Computed values

Within hybrid DFT (HSE06), In replacing Pb in tetragonal Pb2HfTiO6 (I4mm, tetragonal) (1-in-8 replacement) (remark: doubtful) is found to have a calculated largest energy gap near the Fermi level of 1.343 eV.